S_Si at the a-Ti<sub>0.33</sub>Si<sub>0.67</sub>/Si contact (plane 1, site 1, 4 Si neighbours, sample 2); r²SCAN (VASP, relaxed); segregation energy from the bulk -1.66 eV; shift of the electron barrier -0.393 eV; volume added by the dopant 5.59 Å³